Calculated properties

We ran DFT-HSE06 on Ho₂I₂Si (R3̄m) (remark: 4f moments left out) and found that its magnetic moment per atom is 0.00 μ_B/atom.